{"formula": "MgHfO3", "sg": "R-3", "xc": "SCAN+rVV10", "V/N [Å³/atom]": 11.2}
{"formula": "GeSiCSn", "sg": "Cc", "case": "at 5 GPa", "xc": "DFT-LDA", "V/N [Å³/atom]": 16.6}
{"formula": "LiRuF6", "sg": "P312", "xc": "SevenNet-l3i5+D3(BJ) (machine-learned potential)", "V/N [Å³/atom]": 12.0}
{"formula": "VMnZn", "sg": "I4mm", "xc": "HSE", "V/N [Å³/atom]": 12.5}
{"formula": "MgLu3O", "sg": "Pm-3m", "xc": "HSE", "V/N [Å³/atom]": 21.0}
{"formula": "Mg2STe", "sg": "I-42d", "case": "at 2 GPa", "xc": "vdW-DF-C09", "V/N [Å³/atom]": 26.9}
{"formula": "MnZnSn", "sg": "P4/nmm", "xc": "GGA-PBEsol", "remark": "not the ground state", "V/N [Å³/atom]": 16.4}
{"formula": "InSbTe3", "sg": "Cmc21", "xc": "r²SCAN+D3(BJ)", "V/N [Å³/atom]": 32.6}